DFT results

At the LDA on r2SCAN+rVV10 geometries level, an isolated slab with 6 metal-atom layers built from bulk ferroelectric Pca21 ZrO2 in the (001) orientation (Ps ∥ c, 1×2, 2 OH⁻ added on the face the polarization points toward and 2 H⁺ on the opposite face, 1 Ta for Zr with 1 N for O per 53 Å² cell, dopants in the first cation layer at the face the polarization points toward) (remark: the same calculation in r2SCAN+rVV10 missed its lab check; includes a lasting rearrangement of the host) shows a segregation energy from the film's middle (negative if favorable) of -1.083 eV per Ta.